Computed values

CaGd₃Tb₄N₈ in I4/mmm, #139 | r²SCAN (remark: 4f moments left out) | magnetic moment: 1.25 μ_B/atom
TaReO₆ in P4/n, #85 | r²SCAN+rVV10 | average volume per atom: 13.4 A^3/atom
FrAc₂SbTe₂ in P3̄m1, #164 | HSE06 | calculated smallest direct band-gap energy E_g,dir: 1.80 eV | bandgap calculated with spin–orbit coupling (SOC): 1.09 eV
Nd₃Y₃Mg₂₃ in R3m, #160 | r²SCAN (remark: 4f levels left out) | calculated band-gap energy: 0.00 eV
La₃AlN in P6₃/mmc, #194, (101̄1) surface | r²SCAN | E_surf: 0.91 J m⁻²
CeTbSe₃ in R3c, #161 | r²SCAN (remark: 4f moments left out) | maximum magnetic moment on an individual atom: 1.02 μ_B | magnetization: 0.00 T | energetic preference for ferromagnetism over the lowest-lying alternative ordering: -0.6 meV per magnetic atom
Sr₂Ho₃Ir₄Si₁₀ in P4/mbm, #127 | r²SCAN | enthalpy of formation: -0.83 eV/atom
BaTi6O12 in I4/m, (100) surface | r²SCAN+U | IP: 3.42 eV
Sr₂BN₂Cl in Pnma, #62 | r²SCAN+U, at the ground state's structure | estimated energy separation from the Ce³⁺ 5d state to the conduction band minimum: 0.55 eV
SrCrO₃ in P4/mmm, #123, (101) surface | r²SCAN | E_surf: 0.88 J m⁻²
Ga₂AlS₄ in R3̄m, #166 | r²SCAN+rVV10 | bulk modulus B: 40 GPa
CaHf₂ZrN₄ in P2₁/m, #11, (001) surface | r²SCAN | vacuum work function: 1.43 eV
ZnInAlSnN₄ in Pc, #7 | HSE06 | calculated band-gap energy: 2.11 eV
CuS₄O₁₃ in P2₁/c, #14 | r²SCAN+U+rVV10 (remark: the magnetic order is undecided) | maximum magnetic moment on an individual atom: 0.79 μ_B | magnetization: 0.05 T | energetic preference for ferromagnetism over the lowest-lying alternative ordering: 0.0 meV per magnetic atom
Ge₁₂Si₁₁ in Pm3̄n, #223 | r²SCAN+rVV10 | bulk modulus B: 73 GPa
SrMgTe₂ in R3̄m, #166 | DD-r²SCANH with spin-orbit coupling | DD-r²SCANH direct–fundamental gap difference E_g,dir − E_g: 0.58 eV